Computed values

tetragonal K2AgMgF6 in P4/mmm by HSE06 → maximum absolute local magnetic moment on Ag (atomic-sphere integration) 0.55 Bohr magnetons
monoclinic Pb3VBr2Cl6 in C2/m by HSE06 → maximum absolute local magnetic moment on V (atomic-sphere integration) 2.51 Bohr magnetons
trigonal NiHfCl6 in P-31c by HSE06 → maximum absolute local magnetic moment on Ni (atomic-sphere integration) 1.69 Bohr magnetons
Ni6SnSi in P4/mmm by HSE06 → maximum absolute local magnetic moment on Ni (atomic-sphere integration) 0.83 Bohr magnetons
CrPaOsO6 in P-31c by HSE06 → maximum absolute local magnetic moment on Cr (atomic-sphere integration) 2.41 Bohr magnetons, maximum absolute local magnetic moment on Os (atomic-sphere integration) 1.02 Bohr magnetons
Rb2NaVOF5 in I4mm by HSE06 → maximum absolute local magnetic moment on V (atomic-sphere integration) 0.74 Bohr magnetons
rhombohedral Ba3Mn2PtO9 in R-3m by HSE06 → maximum absolute local magnetic moment on Mn (atomic-sphere integration) 2.63 Bohr magnetons
cubic Ba2MnSnO6 in Fm-3m by HSE06 → maximum absolute local magnetic moment on Mn (atomic-sphere integration) 2.67 Bohr magnetons
BaMnMo2O8 in R-3 by HSE06 → maximum absolute local magnetic moment on Mn (atomic-sphere integration) 4.25 Bohr magnetons
monoclinic CsCaTiBr6 in C2 by HSE06 → maximum absolute local magnetic moment on Ti (atomic-sphere integration) 0.87 Bohr magnetons
orthorhombic CuNi2S4 in Cmmm by HSE06 → maximum absolute local magnetic moment on Ni (atomic-sphere integration) 0.83 Bohr magnetons
rhombohedral Sc2AlVO6 in R3 by HSE06 → maximum absolute local magnetic moment on V (atomic-sphere integration) 1.52 Bohr magnetons
monoclinic Sr2Fe(BO3)2 in C2/m by HSE06 → maximum absolute local magnetic moment on Fe (atomic-sphere integration) 3.49 Bohr magnetons
tetragonal MoF4 in P4_2/mnm by HSE06 → maximum absolute local magnetic moment on Mo (atomic-sphere integration) 0.97 Bohr magnetons
Cs2WSCl5 in I4mm by HSE06 → maximum absolute local magnetic moment on W (atomic-sphere integration) 0.58 Bohr magnetons
SrCo2Si2 in Fddd by HSE06 → maximum absolute local magnetic moment on Co (atomic-sphere integration) 1.06 Bohr magnetons